{"formula": "*HCHO → *CH2 + *O on N(CH3)2*-precovered Mo(110), 4.5 N(CH3)2* nm⁻²", "case": "slab area 1.12 × 10⁻¹⁴ cm² per cell", "xc": "rev-vdW-DF2", "remark": "this method missed its lab check on clean surfaces' barriers; the layer rearranges into a higher form than its reference, and a lower one may exist; any barrier to entering the layer is left out", "energy of the transition state relative to the gas-phase reactant [eV]": -1.15}
{"formula": "elementary step Ru(acac)2(CO)2(ads) → Ru(acac)(CO)2(ads) + acac(ads) on H-precovered Ru(10-15) (8.9 H/nm²)", "case": "1.69 nm² cell, acac: acetylacetonate", "xc": "rev-vdW-DF2", "remark": "this method missed its lab check on clean surfaces' barriers; the barrier may be too high, as the path starts above the reactants' lowest state; any barrier to entering the layer is left out; DFT didn't follow the whole path", "energy of the transition state relative to the gas-phase reactant [eV]": -1.99}